Simulation summary

Q: What does DFT (PBE) give for the (0001) surface of Ti3Se4 (space group P63/m) (5.3 Å film)?
A: The conduction band minimum below the vacuum level is 4.3 eV.

Task: estimate the DFT (PBEsol) result for a Cl-on-O substitution in zinc-blende OZn (x_Cl = 12.5%).
Answer: lattice parameter along the a axis 4.678 Å, doped-site bond distance d_avg, averaged over the 4 nearest neighbours 2.348 Å and per-atom volume change ΔV/V0 8.570 %

Task: estimate the DFT (PBEsol) result for Ba2O6SnZr (space group P4/mmm).
Answer: volume 14 Å³ per atom

Q: What does PET-OMAD-S (machine-learned potential) give for a neutral S vacancy (site 7 of 7) in NbW3S7Se (space group Pm) (24-atom cell, from the pure elements) (remark: doubtful: it includes the strain energy of another functional's geometry)?
A: The defect formation enthalpy ΔHf is 3.1 eV.